First-principles data

1. a-SiO2 with 4.1 surface OH sites per nm², etch step (*O)2SiCl2 + HCl(g) + H2O(g) → (*O)SiCl3 + *OH + H2O(g) (HCl breaking the Si-O back bond, with H2O as the proton's relay; once the site has reacted with 1 HCl), at the Si that starts bonded to O at 1.60, O at 1.61, Cl at 2.02 and Cl at 2.04 Å, whose 1.61 Å bond breaks, 1.45 nm² cell: HSE06-D3(BJ)//r2SCAN+rVV10 with a ωB97M-V cluster correction (remark: r2SCAN+rVV10 missed its lab check on barriers; a proton is already shared or passed in the adsorbed state; one patch of a glass that a learned potential made; one site of one small amorphous model; the surface is metastable, as it has a lower form) forward barrier from the adsorbed state 0.98 eV, overall energy barrier (largest increase from any state to a subsequent one, including desorption) 1.01 eV
2. initially bare rutile-phase GeO2(110) with O replaced by Br (2 Br per O) at an areal density of 1.9 O nm⁻², removal of one surface atom as GeBr4(g), 1.07 nm² cell: HSE06//r2SCAN+rVV10 (remark: not checked against measurements; an upper bound; sensitive to the slab's thickness) ΔE_removal at the most favorable site found, with any ligands drawn from the surface 1.45 eV
3. gaseous Ru(acac)2(CO)2, name: bis(acetylacetonato)dicarbonylruthenium: G0W0@ωB97X-D3(BJ)//ωB97X-D3(BJ) (remark: not checked against measurements) ionization energy of occupied level 1, counted from the highest, degenerate levels grouped 8.0 eV, ionization energy of occupied level 2, counted from the highest, degenerate levels grouped 8.4 eV, ionization energy of occupied level 3, counted from the highest, degenerate levels grouped 8.8 eV, ionization energy of occupied level 4, counted from the highest, degenerate levels grouped 9.6 eV, ionization energy of occupied level 5, counted from the highest, degenerate levels grouped 9.8 eV, ionization energy of occupied level 6, counted from the highest, degenerate levels grouped 10.3 eV
4. O dangling bond (backed by one Si) with added F near the interface of SiO2 on the polar faces of 4H-SiC, 3.3 Å into the amorphous SiO2 from interface 1, the Si face, (0001), of 4H-SiC against SiO2: HSE (remark: one site in one model; the passivant doesn't stay bonded at the defect; the defect moves or rebonds away from this site; its depth differs with its charge; this method missed its lab check) isotropic O-17 hyperfine coupling constant of the atom with the largest spin density, charge state +1 -35.4 MHz